{"formula": "MgAlO(PO4)", "sg": "No. 14", "case": "at 600 K", "xc": "r2SCAN meta-GGA", "upper cut-off frequency enclosing 50% of the integrated spectral thermal conductivity κ(ω) [cm^-1]": 76, "upper cut-off frequency enclosing 90% of the integrated spectral thermal conductivity κ(ω) [cm^-1]": 255}
{"formula": "inverse spinel NiGa2O4", "sg": "No. 91", "case": "at 600 K", "xc": "r2SCAN+U", "upper cut-off frequency enclosing 50% of the integrated spectral thermal conductivity κ(ω) [cm^-1]": 69, "upper cut-off frequency enclosing 90% of the integrated spectral thermal conductivity κ(ω) [cm^-1]": 152}
{"formula": "NiFe2(PO4)2", "sg": "No. 14", "case": "at 300 K", "xc": "r2SCAN+U", "upper cut-off frequency enclosing 50% of the integrated spectral thermal conductivity κ(ω) [cm^-1]": 67, "upper cut-off frequency enclosing 90% of the integrated spectral thermal conductivity κ(ω) [cm^-1]": 154}
{"formula": "Sr2MgSb2", "sg": "No. 36", "case": "at 600 K", "xc": "r2SCAN+rVV10", "upper cut-off frequency enclosing 50% of the integrated spectral thermal conductivity κ(ω) [cm^-1]": 36, "upper cut-off frequency enclosing 90% of the integrated spectral thermal conductivity κ(ω) [cm^-1]": 89}
{"formula": "Sr3CoN3", "sg": "No. 176", "case": "at 300 K", "xc": "r2SCAN meta-GGA", "upper cut-off frequency enclosing 50% of the integrated spectral thermal conductivity κ(ω) [cm^-1]": 49, "upper cut-off frequency enclosing 90% of the integrated spectral thermal conductivity κ(ω) [cm^-1]": 128}
{"formula": "Cu2BeSnTe4", "sg": "No. 82", "case": "at 600 K", "xc": "r2SCAN+rVV10", "upper cut-off frequency enclosing 50% of the integrated spectral thermal conductivity κ(ω) [cm^-1]": 34, "upper cut-off frequency enclosing 90% of the integrated spectral thermal conductivity κ(ω) [cm^-1]": 72}
{"formula": "CoGaV3Se8", "sg": "No. 160", "case": "at 300 K", "xc": "r2SCAN meta-GGA", "upper cut-off frequency enclosing 50% of the integrated spectral thermal conductivity κ(ω) [cm^-1]": 43, "upper cut-off frequency enclosing 90% of the integrated spectral thermal conductivity κ(ω) [cm^-1]": 70}
{"formula": "Y3MgAlS7", "sg": "No. 173", "case": "at 300 K", "xc": "r2SCAN meta-GGA", "upper cut-off frequency enclosing 50% of the integrated spectral thermal conductivity κ(ω) [cm^-1]": 45, "upper cut-off frequency enclosing 90% of the integrated spectral thermal conductivity κ(ω) [cm^-1]": 140}